| Compound | Case | Functional | Remark | Result |
|---|---|---|---|---|
| hydroxyl-terminated monoclinic HfO2(-111) with 2.3 terminal and 2.3 bridged OH per nm² | band of the bend of OH bonded to two Hf (the higher in wavenumber of 2 such; one mode per cell) at the reacting site before the step OH* + MeSO3H → O3SMe* + H2O, lateral cell size 1.3 nm² | DFT-PBEsol | not checked against measurements | IIR per cell (E ⊥ surface) 0.0 km/mol |
| NH2/NH-terminated β-Si3N4(0001) (6.0 NH2 nm⁻², 6.0 NH nm⁻²) | band of the bend of CH bonded to two C and Ru (mixed with the wag of CH2 bonded to two C; the 2nd highest in wavenumber of 7 such; one mode per cell) at the reacting site after the step Ru(chd)(CO)3 → Ru(chd)(CO)2* + CO (chd = 1,3-cyclohexadiene), lateral cell size 1.5 nm² | rev-vdW-DF2 | not checked against measurements; the product may have lower forms | IIR per cell (E ⊥ surface) 0.0 km/mol |
| α-cristobalite SiO2(101) slab bearing 4.9 single silanols (≡Si-OH) per square nanometer of surface | band of the skeletal bend at C bonded to O and Ru (mixed with the symmetric Ru-C stretch of C bonded to O and Ru; skeletal bend at Ru bonded to six C and O; the 2nd highest in wavenumber of 3 such; one mode per cell) at the reacting site after the step Ru(chd)(CO)3 → Ru(chd)(CO)2* + CO (chd = 1,3-cyclohexadiene), lateral cell size 1.6 nm² | r²SCAN+rVV10 | not checked against measurements; the product may have lower forms | IIR per cell (E ⊥ surface) 0.0 km/mol |
| AlN(10-10), with one NH2 on each top Al and one H on each top N | band of the bend of NH bonded to three Al (the highest in wavenumber of 4 such; one mode per cell) at the reacting site before the step N-H* + N-Hf(NH2)3* → (N)2Hf(NH2)2* + NH3 (earlier: HfCl4 binds at N-H and loses Cl as HCl, then NH3 replaces the grafted group's Cl with NH2, releasing HCl (three times)), 0.9 nm² cell | DFT-PBEsol | not checked against measurements; another conformer than in r2SCAN+rVV10; rough, from few k-points | in-plane infrared intensity Ix + Iy per cell 48 km/mol |
| uncovered (110) face of molybdenum | band of the antisymmetric N-H stretch of NH2 bonded to two Mo (one mode per cell) at the reacting site after the step NH3 → NH2* + H* (NH3 dissociates at a bond to H), lateral cell size 1.1 nm² | rev-vdW-DF2 | not checked against measurements; the product may have lower forms | IIR per cell (E ⊥ surface) 0.1 km/mol |
| ruthenium(0001) carrying a quarter monolayer of oxygen in hcp hollows, (2×2) | band of the antisymmetric C-H stretch of CH3 bonded to In (4 modes per cell) at the reacting site after the step InMe3 → InMe2* + Me*, lateral cell size 1.0 nm² | DFT-PBEsol | not checked against measurements; another conformer than in r2SCAN+rVV10; the product may have lower forms | IIR per cell (E ⊥ surface) 0.6 km/mol |
| uncovered (111) face of iridium | band of the umbrella of CH3 bonded to Ir (one mode per cell) at the reacting site before the step Me* → CH2* + H* (earlier: Me is adsorbed alone), lateral cell size 1.0 nm² | r²SCAN+rVV10 | not checked against measurements | IIR per cell (E ⊥ surface) 0.0 km/mol |
| bare Si(001) slab with the (2×1) reconstruction | band of the bend of CH bonded to three Si (2 modes per cell) at the reacting site after the step PH3(g) → PH2* + H* (at the two atoms of one dimer (bare Si and bare C)), lateral cell size 2.4 nm² | rev-vdW-DF2 | not checked against measurements; the product may have lower forms | IIR per cell (E ⊥ surface) 1.6 km/mol |
| InGaZnO4 (amorphous, surface OH: 6.9 nm⁻²) | band of the Ga-O stretch of OH bonded to Ga (the lower in wavenumber of 2 such; one mode per cell) at the reacting site before the step O-H* + TiCl4 → O-TiCl3* + HCl, lateral cell size 1.2 nm² | DFT-PBEsol | not checked against measurements; one small patch, and a learned potential made the glass; rough, from few k-points | in-plane infrared intensity Ix + Iy per cell 3.0 km/mol |
| hydroxylated α-Al2O3(0001) (15.3 bridging OH/nm²) | band of the Al-O stretch of OH bonded to two Al and Mo (mixed with the bend of OH bonded to two Al and Mo; antisymmetric Mo-O stretch of O bonded to two Al and Mo; one mode per cell) at the reacting site before the step O-H* + (O)2MoF4* → (O)3MoF3* + HF (earlier: MoF6 binds at O-H and loses F as HF, then the grafted group loses F as HF to another O-H), lateral cell size 1.4 nm² | rev-vdW-DF2 | not checked against measurements; less sure, as it couples to atoms that were held | IIR per cell (E ⊥ surface) 6.0 km/mol |